First-principles data

r2SCAN+rVV10 gives the reaction SiH2Cl2(g) → SiHCl2* + H* (dissociative adsorption) at the two atoms of one dimer (bare Si and bare Si) on clean Si(001)-(2×1) surface, εxx = εyy = +3.0% (2.51 nm² cell) (remark: not checked against measurements) an E_ads before reaction (negative = bound) of -0.44 eV and a product energy referenced to the separated reactants of -2.45 eV.

ωB97M-V//r2SCAN+rVV10 with a CCSD(T) cluster correction gives the reaction O-Ru(EtCp)* + H2O → O-Ru(OH)* + EtCpH (co-reactant's ligand exchange; following O-H* + Ru(EtCp)(dmpd) → O-Ru(EtCp)* + Hdmpd; the grafted Ru is bonded to one O and one OH of the surface; dmpd = 2,4-dimethylpentadienyl) on SiO2(101) surface (α-cristobalite) bearing 4.9 OH/nm² as single silanols (1.63 nm² cell) (remark: not checked against measurements) an E_ads before reaction (negative = bound) of -0.84 eV and a pre-desorption reaction energy, from separated reactants to adsorbed products of 0.18 eV.

RPBE//r2SCAN+rVV10 predicts that the etch step (*Ge)3GeCl + HF(g) → (*Ge)2GeClF + *GeH (HF breaking the Ge-Ge back bond) on Cl-terminated Ge(111) (one Cl per surface Ge atom) (1.25 nm² cell) (remark: not checked against measurements) has an adsorption energy E_ads before reaction (negative = exothermic) of 0.02 eV and a relative energy of the product (separated reactants = 0) of 1.50 eV.

rev-vdW-DF2//r2SCAN+rVV10 gives the reaction Hf(NMe2)4 → Hf(NMe2)3* + NMe2* (dissociative adsorption) on O-precovered Ru(0001) (0.25 ML, hcp hollows, 2×2 overlayer) (1.01 nm² cell) (remark: not checked against measurements) an E_ads before reaction (negative = bound) of -2.64 eV, a product energy referenced to the separated reactants of -2.51 eV and an energy of the product at the best site found, relative to the separated reactants of -2.95 eV.

HSE06-D3(BJ)//r2SCAN+rVV10 gives the etch step CHF3(g) → CF2 (near the surface, with no covalent bond to it) + F (on 1 Sn) + H (on 1 O) (CHF3 breaking its C-F bond) on adsorbate-free rutile SnO2(110) (1.29 nm² cell) (remark: not checked against measurements; sensitive to the slab's thickness) an adsorption energy E_ads before reaction (negative = exothermic) of -0.61 eV.

ωB97M-V//r2SCAN+rVV10 predicts that the reaction Ge2H6(g) → Ge2H5* + H* (dissociative adsorption; Ge2H5 goes to the Ge atom and H to the Si atom) at the two atoms of one dimer (bare Si and bare Ge) on Si(001)-(2×1) with all other surface sites capped by H (2.36 nm² cell) (remark: not checked against measurements) has an E_ads before reaction (negative = bound) of -0.65 eV and a product energy referenced to the separated reactants of -2.60 eV.

rev-vdW-DF2//r2SCAN+rVV10 gives the ligand transfer F* + Zn(C2H5)2 → C2H5* + ZnF(C2H5), which hands C2H5 to a top Hf atom (originally bonded to 5 F and 1 O) on a-HfO2 surface, F surface density 6.7 nm⁻² (1.19 nm² cell) (remark: not checked against measurements; one patch of a glass that a learned potential made; the surface is metastable, as it has a lower form) an E_ads before reaction (negative = bound) of -0.79 eV, an E_rxn, isolated reactants to isolated products of 1.02 eV, an energy of the adsorbed product state with respect to the separated reactants of 0.12 eV and a desorption energy of the volatile product of 0.90 eV.

RPBE//r2SCAN+rVV10 gives the ligand transfer F* + BCl3 → Cl* + BFCl2, which hands Cl to a top Al atom (originally bonded to 6 F; already with 1 Cl in place of as many F) on α-AlF3(01-12) at its sixfold site (1.92 nm² cell) (remark: not checked against measurements) an E_ads before reaction (negative = bound) of 0.23 eV.